| crystal | system | theory | remark | result |
|---|---|---|---|---|
| In-Ga-Zn oxide (amorphous, 3:2:1 metal atomic ratio) | In atom (bonded to 6 O at 2.09 to 2.28 Å), quenched sample no. 8, free of defects | r2SCAN with semicore states | such values missed their lab check, which had only other elements; a learned potential made the glass | quadrupole coupling constant C_Q of ¹¹⁵In -203 MHz |
| In-Ga-Zn oxide (amorphous, 2:3:1 metal atomic ratio) | O atom (bonded to 2 Ga and 1 Zn; 3.06 Å from the defect) at an O vacancy with one H 3.9 Å away (charge -1; as H on metal; the missing O was bonded to 1 In, 2 Ga and 1 Zn; the metals nearest to the vacant site are Zn at 1.5 Å, Ga at 1.8 Å, Ga at 2.1 Å, Zn at 2.6 Å and In at 3.6 Å) | HSE06 on r2SCAN geometries | such values missed their lab check; a learned potential made the glass; metals trap two of the electrons, and in HSE06 such forms are almost never as stable as charge +1 | oxygen-17 quadrupolar coupling C_Q 5.33 MHz |
| reaction Ir(cod)(Cp)* + O* → Ir(cyclo[CCHCHCHCH])(cod)* + OH* on Ir(100) | cod: 1,5-cyclooctadiene | RPBE//rev-vdW-DF2 | a lower minimum lies just before the saddle | barrier height from the separately adsorbed reactants 0.64 eV |
| the reaction Ni(Me-amd)2* → Ni(CH3NC(CH3)NCH2)(Me-amd)* + H* on Al/Ni-terminated NiAl(110) precovered with 11.0 H per nm² | 1.64 nm² cell, Me-amd: N,N'-dimethylacetamidinate | optB88-vdW//rev-vdW-DF2 | the same calculation in rev-vdW-DF2 missed its lab check on clean surfaces' barriers; the clean surface was searched harder than the layer | ΔE$_{TS}$ relative to the clean surface (gas-phase reference for both) 0.63 eV |